Computed values

Q: What does HSE06 give for an oxygen–aluminum divacancy (V_O–V_Al) in rhombohedral lanthanum aluminum oxide (minimum-energy configuration at every charge state) (remark: rough, as the host's stress is far from linear; the supercell may bias an open shell's anisotropy; not checked against measurements)?
A: The transition level above the valence band top at a hydrostatic volume change of -1.5% (-2/-3) is 4.742 eV, the transition level above the valence band top at a hydrostatic volume change of +1.5% (-2/-3) is 4.667 eV, the transition level above the valence band top at +2% biaxial strain in the (001) plane (-2/-3) is 4.575 eV, the transition level above the valence band top at -1% strain under uniaxial stress along [100] in the most favourable orientation (-2/-3) is 4.623 eV and the transition level above the valence band top at +1% strain under uniaxial stress along [100] in the most favourable orientation (-2/-3) is 4.664 eV.